DFT results

## AlPtCaBa in #160, point defect $\mathrm{K_{Ba}}$, on 1 of 7 sublattice sites
MS1 results
density of electronic states g(E) within roughly 0.4 eV on either side of the Fermi level: 0.825 states/eV per atom